Crystal; Space group; measured; Functional; Remark; Formation energy [eV/atom]
Zr4TaAl intermetallic; Amm2; -; DFT-HSE06; -; -0.09
barium gallium tantalum oxide (Ba2GaTaO6); Fm-3m; -; r2SCAN+D3(BJ); -; -3.07
K2ScSbTe4; P2/m; -; r2SCAN+rVV10; doubtful: it includes the strain energy of another functional's geometry; -1.05
orpiment (As2S3); P21/c; formation enthalpy -85.8 kJ/mol, or -0.178 eV/atom (α, orpiment, 298.15 K); r2SCAN+D3(BJ)-ATM; -; -0.23
Pt3Au6ZnHg2 intermetallic; Cmm2; -; r2SCAN+D3(BJ); -; -0.05
PbSO; P21212; -; DFT (LDA); -; -0.67
GST124 (GeSb2Te4); R3m; GeSb2Te4 (layered tetradymite-like, R-3m): formation enthalpy -79.14 kJ/mol (298 K, silver-saturated, extrapolated from 455-505 K, EMF of galvanic cells); r2SCAN+rVV10+SOC; -; -0.09
Na2AgAsO4; I-4; -; DFT-HSE06; -; -1.39
Li3H3ICl2Br3; Cm; -; PET-OMat-S (machine-learned potential); -; -1.05
CaGeTe2; P4/mmm; -; DFT (LDA); -; -0.90
cesium yttrium lutetium fluoride (CsYLuF7); Amm2; -; DFT-r2SCAN; -; -4.18
niobium tungsten carbide (Nb2W2C3); Imm2; -; PET-OMat-S (machine-learned potential); -; -0.22
barium strontium calcium fluoride (BaSrCaF6); Imm2; -; r2SCAN+D3(BJ)-ATM; -; -4.22
mercury indium tin iodide (HgIn2SnI4); C2/m; -; r2SCAN+SOC; -; -0.56
titanium ruthenium iron germanide (TiRuFeGe); F-43m; -; PET-OMat-S (machine-learned potential); -; -0.55
wolframite-type scandium niobate; P2/c; -; SevenNet-l3i5+D3(BJ) (machine-learned potential); -; -3.04
TiAgInSn; Pmmm; -; DFT-HSE06; doubtful: it includes the strain energy of another functional's geometry; -0.10
indium gallium aluminum arsenide (In3GaAl2As6); P3m1; -; vdW-DF-C09; doubtful: it includes the strain energy of another functional's geometry; -0.27
Zr2Pt2GaAl intermetallic; P-6m2; -; DFT (LDA); doubtful: it includes the strain energy of another functional's geometry; -0.97
Zn4Al intermetallic; Cmmm; -; PET-OMat-S (machine-learned potential); -; 0.08
MgZn5S4Te2; Cm; -; PET-MAD-S 1.6 (machine-learned potential); -; -0.93
AuCdCuZn intermetallic; F-43m; -; WC; -; -0.07
Sr2RuGa intermetallic; R3m; -; vdW-DF-cx; -; -0.19
magnesium yttrium scandium carbide (MgY2ScC); P4/mmm; -; OFR2; -; -0.36
CsLuScF7; Amm2; -; SevenNet-0 (machine-learned potential); -; -3.82
zirconium niobium titanium germanide (ZrNb3Ti4Ge4); Amm2; -; OFR2; doubtful: it includes the strain energy of another functional's geometry; -0.59
KErTe2; R-3m; -; DFT-PBEsol; -; -1.33
FeCu5Pt2 intermetallic; I4/mmm; -; DFT-PBEsol; not the ground state; -0.08
AuPAs; P3m1; -; r2SCAN+SOC; doubtful: it includes the strain energy of another functional's geometry; 0.14
Nb2Ti2CN2; Imm2; -; PET-MAD-S 1.6 (machine-learned potential); -; -1.29
thallium manganese tin selenide (Tl2MnSnSe4); I-42m; -; r2SCAN+rVV10; doubtful: it includes the strain energy of another functional's geometry; -0.60
K2AsF5; I4mm; -; DFT (LDA); -; -2.67